Computed values

formula; symmetry; system; theory; remark; result
Hf0.5Zr0.5O2 in the tetragonal P42/nmc structure with La replacing 3.12% of the cations and H replacing 1.56% of the anions; -; fully relaxed, single Zr16Hf15LaO63H SQS; DFT-PBEsol; not checked against measurements; "shortest pseudocubic lattice parameter 5.077 Å; median of the three pseudocubic lattice parameters 5.084 Å; longest pseudocubic lattice parameter 5.186 Å"
Si-site Ta at the symmetric tilt grain boundary with (112) boundary plane and [1-10] tilt axis in C11b WSi2; -; 1 solute atom per 0.82 nm²; DFT-PBEsol; "not checked against measurements; the solute relaxes over 1 Å off that site"; lowest segregation energy, referenced to a substitutional site in bulk WSi2 (negative values favour segregation) -2.44 eV
Nb on Hf's site in a stack of amorphous HfO2 and amorphous SiO2 between TiN(001) electrodes with 1.7 more O per nm²; -; 2.6 Å from the electrode's outer plane at interface 1 (with the amorphous HfO2), at a site bonded to 1 N + 6 O, 8.6×10¹³ per cm²; DFT-PBEsol; "one site in one model; only its sign was checked against measurements"; ΔΦB,n (> 0 when the effective work function increases) -0.02 eV
an O vacancy with added 2 H near the interface of Al2O3 on Al0.25Ga0.75N(0001); -; 0.8 Å into the amorphous Al2O3 from interface 1, the Ga face, (0001), of Al0.25Ga0.75N against Al2O3; DFT-r2SCAN; "one site in one model; the same calculation in HSE06 missed its lab check"; E(+2/0) − EV, with EV of Al0.25Ga0.75N 1.85 eV
Ni(tmeda)Cl2* + AlCl3* → Ni(tmeda)Cl* + AlCl4* on NiAl(100) (Al-terminated); -; tmeda: tetramethylethylenediamine; optB88-vdW//rev-vdW-DF2; this method puts whole depositions too far uphill; energy of reaction with all species adsorbed separately 0.11 eV
GaN(0001) with NH2 (θ = 0.75) and NH3 (θ = 0.25) coadsorbed on separate surface Ga atoms; -; etch step *Ga + *NH2 + HF(g) + NH3(g) → *Ga-F + NH3(g) + NH3(g) (HF turning NH2 into NH3, with NH3 as the proton's relay), lateral cell area of 1.05 nm²; r²SCAN+rVV10; the polar slab has an unscreened field; Ga–F interatomic distance in the final state for the intended bonding pair 3.59 Å
amorphous HfO2 with 6.7 OH groups/nm²; -; C atom (bonded to 3 H and N) of intact adsorbed MeNH2, at a coverage of 0.84/nm²; r²SCAN on r²SCAN+rVV10 geometries; one small patch, and a learned potential made the glass; "Bader charge on C in the ground state 0.40 e; Bader atomic charge q(C) in the core-hole final state, hole charge counted -0.76 e; core-hole-induced increase in the adsorbate's Bader electron count (overestimates CT) 0.13"
reaction SiH3CH3* → CH3* + SiH3* on Si-terminated CoSi2(111) precovered with 0.7 iPr-dad per nm²; -; 1.49 nm² cell, iPr-dad: 1,4-diisopropyl-1,4-diazabutadiene; rev-vdW-DF2; this method missed its lab check on clean surfaces' barriers; "forward barrier Ea,fwd, referenced to the adsorbed reactant 1.92 eV; reverse activation barrier from the separately adsorbed products 2.67 eV; ETS − E(gas-phase reactant) 1.55 eV"
clean (110)-oriented GaAs surface; -; "reaction GeH4(g) → GeH3* + H* (dissociative adsorption; GeH3 goes to the Ga atom and H to the As atom) at two bonded surface atoms (bare Ga and bare As), 1.35 nm² slab cell"; r²SCAN+rVV10; -; "d(Ge–Ga) at the TS (bond formed) 2.62 Å; d(H–As) at the TS (bond formed) 1.88 Å; R(Ge-H) in the transition-state geometry, bond broken 1.96 Å; lower bound on the TS imaginary frequency 704 cm⁻¹"
amorphous Ga-Zn oxide (Ga:Zn = 1:5); -; "O atom (bonded to 1 Ga and 3 Zn; 3.41 Å from the defect) at an O vacancy (charge 0; the missing O was bonded to 1 Ga and 3 Zn; nearest metals Ga at 1.5 Å, Zn at 1.6 Å, Zn at 2.7 Å, Zn at 2.8 Å and Zn at 3.1 Å)"; DFT-r2SCAN; "such values missed their lab check; a learned potential made the glass"; "oxygen-17 quadrupolar coupling C_Q 1.71 MHz; EFG tensor asymmetry 0.34"
Au-Al compound AuAl2; Fm-3m; W dissolved, element-rich limits at μi = μi(pure element) or where a vacancy formation energy reaches zero, other compounds neglected; optB86b-vdW on r²SCAN geometries; the same calculation in r2SCAN missed its lab check; "equilibrium activation energy for diffusion by the Al vacancy mechanism, relative to its most stable site (Au-rich limit) 2.32 eV; equilibrium Ea for Al-vacancy-assisted diffusion from the ground-state site, Al-rich 4.25 eV"
substitutional Zr at the Ta site 3.3 Å below the Si-terminated TaSi2(10-12) surface; -; -; rev-vdW-DF2; -; "signed vertical distance of Zr above the clean slab's top atoms -3.15 Å; displacement Δr of Zr from its nominal lattice site 0.15 Å; closest zirconium–silicon contact distance 2.66 Å; closest zirconium–tantalum contact distance 3.17 Å; net charge on zirconium (Bader partitioning) 1.23 e; maximum host-atom displacement 0.66 Å"
Mg_2 on the (101) surface of α-cristobalite SiO2 bearing 4.9 F atoms per nm²; -; lowest-energy geometry found, no chemical reaction with the support; DFT-PBEsol; the same calculation in r2SCAN+rVV10 missed its lab check; "−E_form per atom of the adsorbed cluster, relative to isolated adatoms (positive = stable) 0.08 eV; energy cost of splitting off one atom as an isolated adatom 0.15 eV; ΔE per atom relative to bulk metal 1.59 eV; average energy per atom needed to remove all atoms of the cluster from the surface to vacuum as free atoms 0.13 eV"
the gas-phase reaction TiPh(OMe)3 → Ti(OMe)3 + Ph; -; -; a collision-limit estimate on ωB97M(2)//PBE0-D3(BJ); not checked against measurements; "common logarithm of an upper bound on the high-pressure-limit rate constant in s⁻¹ at 200 °C -12.3; common logarithm of an upper bound on the high-pressure-limit rate constant in s⁻¹ at 300 °C -6.7; common logarithm of an upper bound on the high-pressure-limit rate constant in s⁻¹ at 400 °C -2.8"
OH-terminated anatase TiO2(001) (4.7 terminal OH nm⁻²); -; "O atom (in CH3O3S; bonded to S) of the adsorbed product of the step OH* + MeSO3H → O3SMe* + H2O, at a coverage of 0.78/nm²"; HSE06 ΔSCF on r²SCAN+rVV10 geometries; "not checked against measurements; the real surface's full reconstruction is left out; the product may have lower forms"; O 1s XPS chemical shift from O bound to S in gas-phase methanesulfonic acid (MSA) -0.92 eV
organosilicate glass (SiCOH) with CH3/Si = 1 (Si22C22O33H66 model); -; reaction Si-O + H2S → Si-SH + H-O of one molecule with one Si-O bond, for a single site chosen for its low-energy product, bond length 1.65 Å, the Si under attack bound to 3 O and 1 C and the departing O to 2 Si at 128° to that bond; rev-vdW-DF2 on r²SCAN+rVV10 geometries; "the same calculation in r2SCAN+rVV10 missed its lab check on reaction energies; the glass is a bond-switching model"; net reaction energy E_rxn (reference: molecule in vacuum and empty glass matrix, negative values favorable) 0.03 eV
unsupported (100) nanosheet comprising 6 cationic layers of orthorhombic Pca21-HfO2; -; polarization along c, 1×2 supercell of 51 Å², unpassivated, 1 Al on Hf sites and 1 F on O sites, dopants at the surface cation layer; r²SCAN+rVV10; "this method missed its lab check; the doped film is only metastable with the dopants in the middle; includes a rearrangement of a face with the dopants in the middle"; segregation energy relative to the film center (negative = favorable) -1.513 eV per Al
rutile SnO2; P42/mnm; yttrium at the tin position (Y_Sn), charge +1, spin 1, about C2v symmetry, nucleus: Sn with 6 O at 2.04 to 2.08 Å, 4.76 Å from the atom with the most spin, mean of 4 alike; r²SCAN on HSE06 geometries; -; atomic spin population (Voronoi partitioning) 0.000 electrons
amorphous In-Ga mixed oxide with a molar In-to-Ga ratio of 1:2; -; "O atom (bonded to 1 In and 3 Ga; to 1 In and 2 Ga without the defect; 2.89 Å from the defect) at interstitial H (charge -1; as a hydroxyl; nearest metals Ga at 2.3 Å, Ga at 2.5 Å, In at 2.5 Å, Ga at 2.9 Å and In at 3.0 Å)"; DFT-r2SCAN; "not checked against measurements; a learned potential made the glass; metals trap two of the electrons, and in HSE06 such forms are almost never as stable as charge +1; includes a lasting rearrangement of the glass; without the cell's charged background, about 0.2 eV higher per unit of positive charge; with the core hole its sign may differ"; "O 1s XPS binding energy shift (initial-state approximation) referenced to the mean of all O sites in the defect-free film -0.18 eV; initial-state O 1s core-level binding energy shift relative to the same atom in the defect-free structure 0.42 eV"
ordered Hf0.5Zr0.5O2; Pc; vacancy-tungsten pair (V_Hf–W_Hf), polar orthorhombic phase, Hf and Zr in alternate (001) planes, charge -3, spin 1/2, about C1 symmetry, nucleus: O with 1 W at 2.02 Å, 2 Zr at 2.15 to 2.26 Å and 1 Hf at 2.37 Å, 2.02 Å from the atom with the most spin; PBEsol on HSE06 geometries; -; "isotropic ¹⁷O HFCC 1.88 MHz; ¹⁷O anisotropic HFCC A_aniso (A∥ = A_iso + 2A_aniso) -3.72 MHz; electric quadrupole interaction constant eQV_zz/h of O-17 -2.55 MHz; atomic spin population (Voronoi partitioning) 0.032 electrons"
O vacancy near the SiO2/Si(001) interface (model 3); -; 0.4 angstroms inside the SiO2 (amorphous) from interface 1; DFT-HSE06; "one site in one model; one charge is only metastable; this method missed its lab check"; "+2/0 trap level above the silicon valence band edge -1.14 eV; +1/0 trap level above the silicon valence band edge -2.55 eV"
gaseous C4F10; -; name: decafluorobutane; G0W0@ωB97X-D3(BJ)//ωB97X-D3(BJ); not checked against measurements; "ionisation energy of occupied level 17, counted from the highest, degenerate levels grouped 26.0 eV; ionisation energy of occupied level 18, counted from the highest, degenerate levels grouped 27.3 eV; ionisation energy of occupied level 19, counted from the highest, degenerate levels grouped 39.3 eV; ionisation energy of occupied level 21, counted from the highest, degenerate levels grouped 40.9 eV"
N-vacancy defect near the interface of pseudomorphically strained Al0.25Ga0.75N on GaN(0001); -; 6.0 Å into the Al0.25Ga0.75N from interface 1, the Ga face, (0001), of GaN against Al0.25Ga0.75N, total charge +1, reaction: the N vacancy + H2 → 2 H on its cations; r²SCAN + harmonic transition-state theory; "one path at one site in one model; the H2 is bound to the site; only H's modes are counted; no tunnelling; not checked against measurements"; "kH/kD for the reverse reaction at 125 °C 1.8; kH/kD for the reverse reaction at 400 °C 1.5"
bare bixbyite In2O3(111); -; "surface In atom (bonded to 5 O, and to I of the adsorbate; 1.0 Å below the adsorbate-free surface's top heavy atom) beside reacted SiH2I2 (split into H2ISi (on O) and I (on In)), coverage 0.56 per nm²"; r²SCAN ΔSCF on r²SCAN+rVV10 geometries; "its lab check passed, but had no case like this; other products may be lower"; "ΔBE(In 3d5/2) vs. the substrate peak 0.18 eV; initial-state component of the In 3d5/2 binding energy shift with respect to the substrate line 0.20 eV; In 3d5/2 final-state shift vs. the substrate line -0.02 eV"
initial complex formed between In(OH)2Cl and H2O in the gas phase before protolytic cleavage to In(OH)3 and HCl; -; singlet spin state; ωB97M-V//ωB97X-D3(BJ); not checked against measurements; ΔH_298 with respect to the isolated reactants -74.4 kJ/mol
Ga2O3 (amorphous); -; "Ga atom (bonded to 4 O; 2.63 Å from the defect) at an O vacancy holding one H (charge +1; as H on metal; the missing O was bonded to 3 Ga; nearest metals Ga at 1.6 Å, Ga at 2.8 Å, Ga at 3.0 Å, Ga at 3.1 Å and Ga at 3.3 Å)"; DFT-r2SCAN; "such values missed their lab check; a learned potential made the glass"; "C_Q (e²qQ/h) of ⁷¹Ga 17.1 MHz; EFG tensor asymmetry 0.83"
rock salt AlN with In on 4.17% of the cation sites and Gd on 4.17% of the cation sites; -; stress-free, one quasi-random Al44In2Gd2N48 cell; HSE06 on r²SCAN+rVV10 geometries; "this method missed its lab check; 4f levels left out"; calculated E_gap (counting any defect levels) 4.85 eV
Ir; Fm-3m; kink in the B step (close-packed, with a triangular microfacet) on the (111) surface, unreconstructed, from the vicinal (17 19 9) surface with kinks 12.2 Å apart and terraces 7.8 Å wide; DFT-PBEsol; "the same calculation in r2SCAN+rVV10 missed its lab check; not converged with the slab's thickness or the k-mesh"; "kink creation energy 366 meV; mean thermal kink spacing x0 (independent-kink estimate, 25 °C) 210000 nm; mean thermal kink spacing x0 (independent-kink estimate, 200 °C) 1100 nm; mean thermal kink spacing x0 (independent-kink estimate, 400 °C) 75 nm"
monoclinic P21/c ZrO2 with 3.12% cation-site Be doping and 1.56% of O sites vacant for charge compensation; -; coherent with the (001) plane of the polar phase at -2% biaxial strain, in its own most stable orientation, one SQS supercell (Zr31BeO63); DFT-PBEsol; not checked against measurements; relative energy (polar Pca2_1 film = 0) -58.9 meV per formula unit
Y-doped ferroelectric HfO2 (Pca21, 6.25% cation substitution, 1.56% of O sites vacant for charge compensation) with dopants filling adjacent (001) cation planes one after another; -; Hf30Y2O63 cell at zero stress, coherent polarization reversal via the tetragonal structure; r²SCAN+rVV10; not checked against measurements; "polarization switching barrier 70.6 meV per formula unit; ΔE(reversed − initial), same dopant site occupancy 17.2 meV per formula unit"
4H-SiC; P63mc; Ga on Si's site next to interstitial O, 4H polytype, charge 0, spin 1/2, on the quasi-cubic site of Si, about Cs symmetry, nucleus: C with 3 Si at 1.86 to 1.88 Å and 1 Ga at 1.96 Å, 3.11 Å from the atom with the most spin; DD-PBE0 on HSE06 geometries; -; "A_iso(¹³C) 27.8 MHz; b(¹³C) (where A∥ = a + 2b) 5.00 MHz; atomic spin population (Voronoi partitioning) 0.049 electrons"
GaMe3 adsorbed on bare TiC(100); -; coverage 0.82 per nm², intact; rev-vdW-DF2; at best metastable, as a reacted form is lower in r2SCAN+rVV10; d_min(Ga_ads-C_surf) 2.15 Å